DFT results

A randomly mixed alloy of Ga$_{0.867}$B$_{0.133}$N (P6$_3$mc) was studied in r2SCAN, where its average Ga–N nearest-neighbor distance equals 1.94 angstrom and its average B–N nearest-neighbor distance equals 1.69 angstrom.